DFT results

| Crystal | Symmetry | System | Theory | Remark | ΔE_sub [eV] |
|---|---|---|---|---|---|
| GaAl4BN6 | P3 | C substituting for N (site 1 of 4), 1 in 18 | HSE | doubtful: it includes the strain energy of another functional's geometry | 5.11 |
| tetragonal Mg4Pt5Al | #123 | In_Al defect, 1 in 4 | HSE | - | 1.84 |
| W | Im-3m | Re substituting for W, 1 in 32 | PET-OMat-S (machine-learned potential) | - | 0.13 |
| stannite Cu2HgSnTe4 | - | Mo_Hg defect, 1 in 4 | r2SCAN+D3(BJ)-ATM | - | 1.83 |
| GaAlCl4 | P21/c | O substituting for Cl (site 2 of 4), 1 in 16 | SCAN+rVV10 | doubtful: it includes the strain energy of another functional's geometry | -0.25 |
| monoclinic SnSi4C2Ge3 | #8 | Bi_Si defect (next to 2 C), 1 in 12 | r²SCAN | - | 1.19 |
| Ti3Ag3S8 | R-3m | Nb substituting for Ti, 1 in 6 | BEEF-vdW | - | 0.86 |
| monoclinic In2Ga5P7 | #8 | Hf_In defect (site 2 of 2), 1 in 4 | LDA | doubtful: it includes the strain energy of another functional's geometry | 0.36 |